Compound, System, Functional, Remark, Cl-Ga distance in the product between the atoms that were meant to bond [Å]
"surface-fluorinated β-Ga2O3(010), 11.6 F nm⁻²", "ligand transfer F* + BCl3 → Cl* + BFCl2, which hands Cl to a top Ga atom (originally bonded to 3 F and 2 O), surface area of 1.37 nm² per cell", r2SCAN+rVV10, "the ligand ends on another atom; the surface is metastable, as it has a lower form", 3.57
GaF3(01-12) at its fivefold site, "ligand transfer F* + SiHCl(CH3)2 → Cl* + SiHF(CH3)2, which hands Cl to a top Ga atom (originally bonded to 5 F), 2.01 nm² cell", r2SCAN+rVV10, the ligand ends on another atom, 3.86